| Formula | Symmetry | Method | Result |
|---|---|---|---|
| RbTiTe₂ (rubidium titanium telluride) | C2/c, #15 | r2SCAN+rVV10 | energy offset ΔE to the next same-spin valence band 0.01 eV |
| LaMgCoAl₂ intermetallic | P4/mmm, #123 | r²SCAN | average atomic basin volume of lanthanum from Bader analysis 26.0 Å^3; average atomic basin volume of magnesium from Bader analysis 7.4 Å^3; average atomic basin volume of cobalt from Bader analysis 36.3 Å^3; average atomic basin volume of aluminum from Bader analysis 15.3 Å^3 |
| C10H10O4 | P-1 | r2SCAN+rVV10 | average QTAIM charge of C 0.27 e; average QTAIM charge of H 0.22 e; average QTAIM charge of O -1.24 e |
| TiAs2O7 | C2/c | r²SCAN | incompressibility 92 GPa |
| NpNBr | R3̄m, #166 | HSE06 | calculated electronic band gap 1.8 eV |
| Y2PdPtAl4 | Amm2 | r²SCAN | resistivity × MFP, worst axis 33.2 ×10⁻¹⁶ Ω m² |
| ZrZnSb₂ (zirconium zinc antimonide) | Amm2, #38 | r²SCAN | volume-specific absorption cross-section σ_abs/V of a small sphere in H₂O (400–700 nm) 14 μm²/μm³; volume-specific absorption cross-section σ_abs/V of a small sphere in H₂O (700–1350 nm) 6.9 μm²/μm³ |
| CoNiPt intermetallic | I4mm, #107 | r²SCAN | ε1 at 633 nm -10; ε2 at 633 nm 30 |
| CuAuZn₄ intermetallic | C2/m, #12 | r²SCAN | ε2^inter(0.5 eV) 55; ε2^inter(0.75 eV) 35; ε2^inter(1 eV) 29; ε2^inter(1.25 eV) 26; ε2^inter(1.5 eV) 25; ε2^inter(2 eV) 18 |
| BaSnO₃ (barium tin oxide) | C2/c, #15 | r2SCAN + spin-orbit coupling | spin-orbit-induced spin splitting in the valence band 0.00 meV; valence-band spin-splitting strength αv 0.00 eV Å; spin-orbit-induced spin splitting in the conduction band 0.00 meV; SOC-induced spin-splitting parameter α (conduction band) 0.00 eV Å |
| NaTl₂NpS₄ (sodium thallium neptunium sulfide) | P2/m, #10 | r2SCAN+rVV10 | Tl 6s orbital occupancy per atom 1.8; centre of gravity of the occupied Tl 6s states with respect to the top of the valence band -4.28 eV; Tl 6p orbital occupancy per atom 0.9; Np 6d orbital occupancy per atom 2.5; Np 5f orbital occupancy per atom 3.9; centre of gravity of the occupied Np 5f states with respect to the top of the valence band -1.19 eV |
| K3NaMn2Cl9 | P-3m1 | HSE06 | calculated electronic band gap 0.0 eV |